Simulation summary

Calculations on Hf2Zr2C3N (R-3m) (under biaxial strain of +2.4% in the (0001) plane) with DFT (r2SCAN) yield an electronic DOS in a window of about ±0.2 eV centered on the Fermi energy of 0.149 states/eV per atom.
Calculations on Cu6SnSi (Pmm2) with optB88-vdW yield an electronic DOS in a window of about ±0.2 eV centered on the Fermi energy of 0.254 states/eV per atom.
With DFT (PBE), we obtain for a two-dimensional crystal of NiTa2S4 an electronic DOS in a window of about ±0.2 eV centered on the Fermi energy of 0.530 states/eV per atom.
Calculations on NiIn2 (P-3m1) with LDA (VWN) yield an electronic DOS in a window of about ±0.2 eV centered on the Fermi energy of 0.586 states/eV per atom and a mean magnitude of the group velocity on the Fermi surface of 6.240 10⁵ m/s.
With r2SCAN+D3(BJ)-ATM, we obtain for LiHgB2C2 (P-3m1) an electronic DOS in a window of about ±0.2 eV centered on the Fermi energy of 0.222 states/eV per atom.
With DFT (PBE), we obtain for L12 CuAu3 (remark: doubtful) an electronic DOS in a window of about ±0.2 eV centered on the Fermi energy of 0.315 states/eV per atom and a mean magnitude of the group velocity on the Fermi surface of 8.273 10⁵ m/s.
With DFT (PBEsol), we obtain for hcp iridium an electronic DOS in a window of about ±0.2 eV centered on the Fermi energy of 1.212 states/eV per atom.
With DFT (LDA), we obtain for 1T-niobium disulfide an electronic DOS in a window of about ±0.2 eV centered on the Fermi energy of 0.546 states/eV per atom, a mean magnitude of the group velocity on the Fermi surface of 4.828 10⁵ m/s, a Hill-averaged shear modulus G_H of 48.84 GPa, an isotropic Young's modulus in the Voigt–Reuss–Hill (VRH) scheme of 116.3 GPa, a C11 of 186.0 GPa and a C12 of 36.74 GPa.
With DFT (LDA), we obtain for rock-salt zinc telluride an electronic DOS in a window of about ±0.2 eV centered on the Fermi energy of 0.488 states/eV per atom and a mean magnitude of the group velocity on the Fermi surface of 6.962 10⁵ m/s.
With DFT (PBE), we obtain for double perovskite La2CrFeO6 (R-3) (-2% uniaxial strain along [0001]) (remark: not the ground state) an electronic DOS in a window of about ±0.2 eV centered on the Fermi energy of 0.619 states/eV per atom, a spin polarisation in the vicinity of the Fermi level of 13.80 %, a largest atomic spin magnetic moment of 3.825 μ_B, a ΔE vs. the undeformed cell of 3.248 meV atom⁻¹ and a uniaxial stress (tension positive) of -4.037 GPa.
Calculations on Si5C3Ge2 (R3m) (under biaxial strain of +3% in the (0001) plane) with GFN1-xTB (tight binding) yield an electronic DOS in a window of about ±0.2 eV centered on the Fermi energy of 0.052 states/eV per atom, a ΔE vs. the undeformed cell of 17.99 meV atom⁻¹ and an average in-plane stress (tensile positive) of 6.271 GPa.
With r2SCAN+SOC, we obtain for W3Mo3PtAg (Pmmm) an electronic DOS in a window of about ±0.2 eV centered on the Fermi energy of 0.636 states/eV per atom.
With DFT (PBEsol), we obtain for WRe (Pm-3m) an electronic DOS in a window of about ±0.2 eV centered on the Fermi energy of 0.853 states/eV per atom, a mean magnitude of the group velocity on the Fermi surface of 6.385 10⁵ m/s, a direction-averaged Drude plasma frequency of 8.644 eV and a ρ_0λ averaged over transport directions of 4.854 10⁻¹⁶ Ω m².
Calculations on TiNbAlC (P-6m2) (under biaxial strain of +1.6% in the (0001) plane) with WC yield an electronic DOS in a window of about ±0.2 eV centered on the Fermi energy of 0.367 states/eV per atom.
With DFT (PBEsol), we obtain for Cs2AuF4 (I4/mmm) (under biaxial strain of +2.4% in the (001) plane, other dimensions fixed) an electronic DOS in a window of about ±0.2 eV centered on the Fermi energy of 0.325 states/eV per atom, a ΔE vs. the undeformed cell of 3.025 meV atom⁻¹ and an average in-plane stress (tensile positive) of 1.372 GPa.
With DFT (PBEsol), we obtain for ilmenite (TiFeO3) (applied [1-100]–[0001] shear of +6.75%) an electronic DOS in a window of about ±0.2 eV centered on the Fermi energy of 0.355 states/eV per atom, a spin polarisation in the vicinity of the Fermi level of -100 %, a largest atomic spin magnetic moment of 3.525 μ_B, a ΔE vs. the undeformed cell of 7.203 meV atom⁻¹ and a shearing stress of 3.486 GPa. In the lab, unstrained TiFeO3 (R-3) shows an ordered moment of 4 μB (for Fe, approximate, neutron diffraction).
Calculations on W5Mo (Cmmm) (uniaxial [100] strain of -3%) with DFT (PBE) (remark: doubtful: the k-mesh, or the interpolation on it, may be too coarse) yield an electronic DOS in a window of about ±0.2 eV centered on the Fermi energy of 0.517 states/eV per atom.
With DFT (PBEsol), we obtain for Mo2Pt2Cu (I4mm) (in the unit cell of Mo2Ag2Cu) an electronic DOS in a window of about ±0.2 eV centered on the Fermi energy of 0.652 states/eV per atom.
With DFT (r2SCAN), we obtain for AuSbTe2 (R3m) an electronic DOS in a window of about ±0.2 eV centered on the Fermi energy of 0.526 states/eV per atom and a mean magnitude of the group velocity on the Fermi surface of 9.156 10⁵ m/s.
Calculations on Ru3Pt (Pm-3m) with DFT (PBE) yield an electronic DOS in a window of about ±0.2 eV centered on the Fermi energy of 0.974 states/eV per atom and a mean magnitude of the group velocity on the Fermi surface of 6.223 10⁵ m/s.
With vdW-DF, we obtain for HfVO4 (P-4m2) an electronic DOS in a window of about ±0.2 eV centered on the Fermi energy of 0.265 states/eV per atom, a spin polarisation in the vicinity of the Fermi level of 100 % and a largest atomic spin magnetic moment of 1.022 μ_B.
With DFT (PBE), we obtain for CdHgO2 (P4/mmm) (under biaxial strain of -1.5% in the (001) plane) an electronic DOS in a window of about ±0.2 eV centered on the Fermi energy of 0.163 states/eV per atom, a mean magnitude of the group velocity on the Fermi surface of 3.583 10⁵ m/s, a ΔE vs. the undeformed cell of 1.902 meV atom⁻¹ and an average in-plane stress (tensile positive) of -1.601 GPa.
Calculations on Nb2AsP (Imm2) (ε = +1.5% along [001], all other strain components zero) with DFT (PBE) (remark: doubtful) yield an electronic DOS in a window of about ±0.2 eV centered on the Fermi energy of 0.210 states/eV per atom.
Calculations on TaWC (P3m1) with rev-vdW-DF2 yield an electronic DOS in a window of about ±0.2 eV centered on the Fermi energy of 0.328 states/eV per atom and a mean magnitude of the group velocity on the Fermi surface of 6.682 10⁵ m/s.
Calculations on PbSiGe2 (Pmm2) (on the lattice of SnSiGe2) with DFT (LDA) (remark: doubtful) yield an electronic DOS in a window of about ±0.2 eV centered on the Fermi energy of 0.074 states/eV per atom.
Calculations on HfZrTi2N4 (Pmmm) (+0.8% biaxial strain in the (010) plane) with DFT (PBEsol) yield an electronic DOS in a window of about ±0.2 eV centered on the Fermi energy of 0.399 states/eV per atom, a ΔE vs. the undeformed cell of 2.972 meV atom⁻¹ and an average in-plane stress (tensile positive) of 5.241 GPa.
Calculations on WMoP2Cl2 (P-6m2) with PBE+D3(BJ) yield an electronic DOS in a window of about ±0.2 eV centered on the Fermi energy of 0.734 states/eV per atom.
With PBE+D3(BJ), we obtain for Pb5C4Ge (R3m) (at 1.5 GPa) an electronic DOS in a window of about ±0.2 eV centered on the Fermi energy of 0.188 states/eV per atom.
Calculations on WHfSe2Te2 (P-6m2) (uniaxial [11-20] strain of -2%) with DFT (PBEsol) yield an electronic DOS in a window of about ±0.2 eV centered on the Fermi energy of 0.345 states/eV per atom.
With DFT (r2SCAN), we obtain for TiMo3 (R-3m) an electronic DOS in a window of about ±0.2 eV centered on the Fermi energy of 0.755 states/eV per atom and a mean magnitude of the group velocity on the Fermi surface of 5.576 10⁵ m/s.
With revPBE, we obtain for cupric oxide (F-43m) an electronic DOS in a window of about ±0.2 eV centered on the Fermi energy of 1.152 states/eV per atom and a mean magnitude of the group velocity on the Fermi surface of 2.810 10⁵ m/s.
With DFT (r2SCAN), we obtain for Cs2AuPCl6 (P4/mmm) (remark: doubtful: the k-mesh, or the interpolation on it, may be too coarse) an electronic DOS in a window of about ±0.2 eV centered on the Fermi energy of 0.124 states/eV per atom.